Compound & Symmetry & Case & Functional & Remark & Result & measured \\
\hline
Cd5Hg5S2Se8 & Cm & - & DFT-PBE & - & formation energy -0.40 eV atom⁻¹ & - \\
BaPbSn$_2$O$_6$ & P4/mmm, no. 123 & ε = +1% along [001], all other strain components zero & WC & - & conduction-band effective mass 0.19 m_0 & - \\
FePd & P6$_3$/mmc, no. 194 & - & EAM (force field) & - & mean atomic volume 13.3 Å³/atom & - \\
TiSi$_7$C$_8$ & P3m1, no. 156 & -4.5% biaxial strain parallel to (0001) & DFT (LDA) & - & lattice parameter a 2.945 angstrom; lattice parameter c 20.65 angstrom; crystallographic density D$_x$ 3.647 g/cm^3; ⟨d$_{NN}$⟩ 1.831 angstrom; shortest Ti nearest-neighbour distance 1.932 angstrom; longest Ti bond length in the first coordination shell 2.038 angstrom & - \\
PdAuSn2 & P-3m1 & +2% uniaxial strain along [0001], other dimensions held & DFT-PBEsol & - & ⟨d$_{NN}$⟩ 2.773 angstrom; shortest Pd nearest-neighbour distance 2.751 angstrom; longest Pd bond length in the first coordination shell 2.851 angstrom & - \\
NbCoTe$_2$ & - & sheet, biaxial strain ε$_∥$ = +2% & MACE-MPA-0 (machine-learned potential) & without LO-TO splitting & top zone-centre optical mode 244 cm⁻¹ & - \\
La$_3$TiAl$_2$O$_9$ & P4/mmm, no. 123 & - & DFT-PBEsol & - & average DOS within approximately ±0.4 eV of the Fermi level 0.191 states/eV per atom; degree of spin polarisation around E$_F$ 25.83 %; largest atomic spin magnetic moment 0.463 μB & - \\
LaLu$_3$O$_6$ & P3m1, no. 156 & - & DFT-PBEsol & - & conduction-band effective mass 1.57 m_0 & - \\
WVS₃Se & P3m1 & - & PBE+D3(BJ) & - & net spin moment 0.14 Bohr magnetons per atom & - \\
NbWHf₂O₈ & Immm & - & DFT-PBEsol & - & mean atomic volume 12.0 Å³/atom & - \\
PdMnSb & I$\bar{4}$m2, no. 119 & - & LAK & not the ground state & net spin moment 0.00 Bohr magnetons per atom & PdMnSb (C1b, F-43m): saturation moment per atom = 1.32 μB \\
CoNiCu & I4mm, no. 107 & - & MACE-MPA-0 (machine-learned potential) & - & mean atomic volume 11.3 Å³/atom & - \\